First-principles data

apatite-type V3Ba5O12F, point defect Cl_{O}, 12i position, fractional coordinates 0.09, 0.35, 0.58 / r2SCAN with HSE06 band edges (remark: further charges may be stable) / no. of unpaired e⁻ (charge +1): 0.00 / no. of unpaired e⁻ (charge 0): 1
Al2O3, Pt migration by the interstitial mechanism, corundum, charge +2, unpaired electrons: 2 / RPA+ on r2SCAN's orbitals (remark: If the spin changes on the way, to 0 unpaired electrons, the barrier in r2SCAN could be as low as 1.50 eV; If the spin changes on the way, to 0 unpaired electrons, the barrier in HSE06 could be as low as 1.47 eV; this method missed its lab check) / migration energy E_m for 3D transport: 2.89 eV
BiAc2Rb3S6 [#12], point defect Ba_{Rb}, Wyckoff site 4g, x = 0, y = 0.33, z = 0 / DFT-HSE06 (remark: further charges may be stable) / transition level (1-/1+) above E_v: 3.01 eV / transition level (1-/1+) below E_c: 0.75 eV
Al2SrS4(010) slab [#70], terminated by S over 2 Sr, from the bulk band edges / DFT-r2SCAN / ionization energy: 5.53 eV
orthorhombic In2Ba2O5, point defect Mg_{In}, at (0.25, 0.56, 0.03) on the 4b Wyckoff position / r2SCAN with HSE06 band edges (remark: further charges may be stable) / E_ZPL (electron capture, initial charge 0): 1.60 eV / Franck-Condon shift d_FC for capture of an electron by a center of charge 0: 0.93 eV / average phonon energy ⟨ħω⟩ for electron trapping at a defect of charge 0: 41 meV / lower bound on the electron–phonon coupling strength (Huang–Rhys S) for electron capture at defect charge 0: 22.5 / classical activation energy for non-radiative electron capture by a centre of charge 0: 0.12 eV / luminescence band maximum for radiative capture of an electron by the defect with charge 0: 0.67 eV
PtS0.514Se1.486 [#164], configurationally random alloy / DFT-HSE06 / theoretical min. direct E_g (sampled k-points): 1.11 eV
Cr4GaAgS8(110) slab [#216], terminated by S (out of CrS) over Cr (out of CrS), S, AgGaCr2S4, S and CrS / DFT-r2SCAN / surface energy per unit area: 0.91 J/m^2
MoK2O3S(100) slab [#12], terminated by K over O, from the bulk band edges / DFT-HSE06 / ionization energy: 4.63 eV
SnPbTe2 [#166], neutral point defect V_{Sn}, Sn-rich limit / r2SCAN+rVV10 / unrelaxed formation energy E_f: 0.91 eV / net magnetic moment change Δμ: 0.0 μB
Al2Ba3N4(011) slab [#52], terminated by a half-occupied layer of N over a half-occupied layer of Al, a half-occupied layer of N and Ba, from the bulk band edges / DFT-HSE06 / ionization energy: 2.64 eV
Mg24Er5(211) slab [#217], terminated by 2 Mg over Er2Mg2 and, on the other side, terminated by Er over 2 Mg / DFT-r2SCAN / avg. surface energy γ_s: 0.95 J/m^2 / mean tensile surface stress averaged over in-plane directions: 0.4 N/m
Ca5Sb2As2(100) slab [#64], terminated by As over 2 Ca, from the bulk band edges / DFT-HSE06 / ionization energy: 4.60 eV
Mg2CdS3 [Fdd2], F on S's site, site 16b at 0.01 0.08 0.88, in the growth that favours it most / r2SCAN with HSE06 band edges / E_form at the VBM (q = +1): -0.85 eV / E_form at the VBM (q = -1): 4.39 eV
Cu2BiLaO2Se2 [#99], point defect N_{Se}, site at 0 0 0.48, multiplicity 1, Wyckoff letter a / DD-RSH-CAM / acceptor level (1-/0) above E_v: 0.57 eV / acceptor level (1-/0) below E_c: 0.74 eV
La4Si2O7Se3 [#141], point defect Mg_{La}, site multiplicity 16, Wyckoff letter h, frac. coords 0 0.01 0.33 / r2SCAN with HSE06 band edges / photoluminescence linewidth at 300 K for recombination of a conduction-band electron with the defect in charge state 0: 0.45 eV
PbNa4O4 [#2], point defect Pb_{Na}, 2i position, fractional coordinates 0.24, 0.98, 0.57 / r2SCAN with HSE06 band edges (remark: further charges may be stable) / no. of unpaired e⁻ (charge +3): 0.00 / no. of unpaired e⁻ (charge +2): 1 / no. of unpaired e⁻ (charge +1): 0.00